{"compound": "Q³ α-cristobalite SiO₂(101) surface (4.9 SiOH nm⁻²)", "system": "band of the C-C stretch of CH3 bonded to C (the lower in wavenumber of 2 such; one mode per cell) at the reacting site after the step O-HfCl3* + iPrOH → O-HfCl2(OiPr)* + HCl (earlier: HfCl4 binds at O-H and loses Cl as HCl), 1.6 nm² cell", "method": "r2SCAN+rVV10", "remark": "the product may have lower forms", "mean length of the stretching bonds [Å]": 1.517, "Cartesian force constant between the bond's two atoms (along the bond) [eV/Å²]": 18.4, "share of the named motion in the band [%]": 75}
{"compound": "β-Si3N4(0001) with 6.0 NH2 and 6.0 NH per nm²", "system": "band of the N-C stretch of CH3 bonded to N (mixed with the N-C stretch of CH2 bonded to C and N; C-C stretch of CH3 bonded to C; the highest in wavenumber of 3 such; one mode per cell) at the reacting site after the step N-H* + Hf(NEtMe)4 → N-Hf(NEtMe)3* + HNEtMe, 1.5 nm² cell", "method": "r2SCAN+rVV10", "remark": "the product may have lower forms", "mean length of the stretching bonds [Å]": 1.451, "Cartesian force constant between the bond's two atoms (along the bond) [eV/Å²]": 19.5, "share of the named motion in the band [%]": 34}
{"compound": "(2×1) Si(001) with H termination everywhere else", "system": "band of the antisymmetric Si-H stretch of SiH3 bonded to C (mixed with the antisymmetric Si-H stretch of SiH3 bonded to Si; one mode per cell) at the reacting site after the step Si2H6(g) → SiH3* + SiH3* (at the two atoms of one dimer (bare Si and bare C)), 2.4 nm² cell", "method": "r2SCAN+rVV10", "remark": "the product may have lower forms", "mean length of the stretching bonds [Å]": 1.485, "Cartesian force constant between the bond's two atoms (along the bond) [eV/Å²]": 16.4, "share of the named motion in the band [%]": 53}
{"compound": "bare (0001)-oriented Ru", "system": "band of the symmetric N-C stretch of CH3 bonded to N (one mode per cell) at the reacting site before the step NMe2* → MeN=CH2* + H* (earlier: NMe2 is adsorbed alone), 1.0 nm² cell", "method": "rev-vdW-DF2", "mean length of the stretching bonds [Å]": 1.469}
{"compound": "bare amorphous InGaZnO₄", "system": "band of the Ga-C stretch of CH3 bonded to Ga (one mode per cell) at the reacting site before the step AlMe2* → AlMe* + Me* (earlier: AlMe3 monomer dissociates at its bond to Me), 1.2 nm² cell", "method": "r2SCAN+rVV10", "remark": "one small patch, and a learned potential made the glass", "mean length of the stretching bonds [Å]": 1.942, "Cartesian force constant between the bond's two atoms (along the bond) [eV/Å²]": 12.5}